Simulation summary

Sc2SbSe (space group Pmmn) | r2SCAN+rVV10 | formation energy: -1.48 eV per atom
In3Se2S2 (space group R-3m) | r2SCAN+rVV10 | formation energy: -0.67 eV per atom
La2Ni7 (space group R-3m) | r2SCAN meta-GGA | formation energy: -0.26 eV per atom; vs experimental value: La2Ni7 (P63/mmc): formation enthalpy = -216 kJ/mol, or -0.249 eV/atom
Zr₂₇TiTe₂₆ (space group P6̄m2, #187) | r2SCAN meta-GGA | formation energy: -0.95 eV per atom
Hf₂Te (space group C2/m, #12) | r2SCAN meta-GGA | formation energy: -0.56 eV per atom
BaCaI₄ (space group P2/c, #13) | r2SCAN+rVV10 | formation energy: -1.93 eV per atom
Ag₂VO₂(PO₄) (space group C2/m, #12) | r2SCAN meta-GGA | formation energy: -1.82 eV per atom
Tm₃RuZn₂ (space group P4/mmm, #123) | r2SCAN meta-GGA | formation energy: -0.48 eV per atom
Li₃MnGa₄ (space group I4/mmm, #139) | r2SCAN meta-GGA | formation energy: -0.27 eV per atom
Ce2Mo2C3 (space group C2/m) | r2SCAN meta-GGA | formation energy: -0.36 eV per atom
HfNbC₂ (space group R3̄m, #166) | r2SCAN meta-GGA | formation energy: -0.89 eV per atom
Au₃SnP₇ (space group P2₁/m, #11) | r2SCAN meta-GGA | formation energy: -0.14 eV per atom
SnSbSe₂Cl (space group C2/m, #12) | r2SCAN+rVV10 | formation energy: -0.55 eV per atom
KLiO (space group I4/mmm, #139) | r2SCAN+rVV10 | formation energy: -1.50 eV per atom
TaAl₇ (space group Fm3̄m, #225) | r2SCAN meta-GGA | formation energy: -0.06 eV per atom
MgO (space group F4̄3m, #216), non-spin-polarized | r2SCAN meta-GGA | formation energy: -2.82 eV per atom; vs experimental value: MgO (periclase, Fm-3m): formation enthalpy = -601.7 kJ/mol (298 K, coarse crystals)